{"compound": "LaF", "space_group": "P-3", "method": "DFT-r2SCAN", "remark": "the magnetic order is undecided", "largest atomic moment [μB]": 0.05, "magnetisation [T]": 0.00, "size of the spin polarisation at Fermi level [%]": 12}
{"compound": "Cr2GeTe3", "space_group": "P21/m", "method": "r²SCAN+rVV10", "remark": "the magnetic order is undecided", "largest atomic moment [μB]": 3.51, "magnetisation [T]": 0.50, "size of the spin polarisation at Fermi level [%]": 82, "lead of parallel spins over the best other order [meV per magnetic atom]": 1}
{"compound": "Ni₃O₅Ti", "space_group": "No. 143", "method": "r²SCAN+U", "remark": "the magnetic order is undecided", "largest atomic moment [μB]": 1.67, "magnetisation [T]": 0.09, "lead of parallel spins over the best other order [meV per magnetic atom]": -65}
{"compound": "Al₂BO₆V", "space_group": "No. 62", "method": "r²SCAN+U", "largest atomic moment [μB]": 1.47, "magnetisation [T]": 0.00, "lead of parallel spins over the best other order [meV per magnetic atom]": -3}
{"compound": "MgNi₄S₅", "space_group": "No. 38", "method": "r²SCAN+rVV10", "remark": "the magnetic order is undecided", "largest atomic moment [μB]": 1.27, "magnetisation [T]": 0.00, "size of the spin polarisation at Fermi level [%]": 0.00}
{"compound": "Mn₃P₄RuTi", "space_group": "No. 11", "method": "r²SCAN+rVV10", "largest atomic moment [μB]": 2.73, "magnetisation [T]": 0.00, "size of the spin polarisation at Fermi level [%]": 0.00, "lead of parallel spins over the best other order [meV per magnetic atom]": -69}
{"compound": "Ag₃CCo₆", "space_group": "No. 69", "method": "DFT-r2SCAN", "remark": "the magnetic order is undecided", "largest atomic moment [μB]": 2.07, "magnetisation [T]": 0.99, "size of the spin polarisation at Fermi level [%]": 58, "lead of parallel spins over the best other order [meV per magnetic atom]": 1}
{"compound": "NbWCo2", "space_group": "P21/m", "method": "DFT-r2SCAN", "largest atomic moment [μB]": 1.69, "magnetisation [T]": 0.00, "size of the spin polarisation at Fermi level [%]": 0.00, "lead of parallel spins over the best other order [meV per magnetic atom]": -10}